Computed values

PbGaO2 [R-3m], (01-18) surface
functional: r²SCAN
surface energy: 0.03 J/m2

Ta4BeB3 [Pmm2], (001) surface
functional: r²SCAN
surface energy: 3.31 J/m2

GdNa3I2Br4 [P21/c], (101)-oriented surface
functional: r²SCAN
surface energy: 0.16 J/m2

Sr8HfZr7O24 [P-1], (201) surface
functional: r²SCAN
surface energy: 1.34 J/m2

Cu4ZrGdSi4 [P4/mmm], (103)-oriented surface
functional: r²SCAN
surface energy: 1.35 J/m2

ordered Hf0.25Zr0.75 [P63/mmc], (11-22)-oriented surface
functional: r²SCAN
surface energy: 2.03 J/m2

Fe2TiAl [Fm-3m], (100) surface
functional: r²SCAN
surface energy: 2.10 J/m2

HgCu2GeTe3S [Cm], (021)-oriented surface
functional: r²SCAN+rVV10
surface energy: 0.50 J/m2